Simulation summary

[WC] monoclinic Cd3Te2Se (Cm): mixing energy relative to CdSe and CdTe in the R3m structure = 11.48 meV per atom